Computed values

HSE06 hybrid DFT predicts that Al₂SSe₂ in Cc, No. 9 (on the lattice of Ga2SSe2) has a calculated smallest direct gap of 3.681 eV.
r2SCAN meta-GGA gives Pb₂CdSn₂S₅ in R-3m, No. 166 (+1.5% biaxial strain in the (0001) plane, other dimensions held) a calculated smallest direct gap of 0.534 eV.